Calculated properties

ωB97M-V/SMD//B3LYP-D4 with no outer waters gives [Cu(C₄H₅NO₄)(H₂O)₂](aq) (square pyramidal, doublet, ligand bound by 1 amine N and 2 carboxyl O; ligand, in any protonation state: L-aspartate) a net atomic charge of copper from intrinsic atomic orbitals of 1.43 e, an intrinsic atomic orbital charge on the L-aspartate ligand of -1.62 e, a ⟨q_IAO⟩ of the H₂O ligands of 0.09 e, an IAO charge on the most positive H of 0.440 e and a spin population ρs(Cu) of 0.76.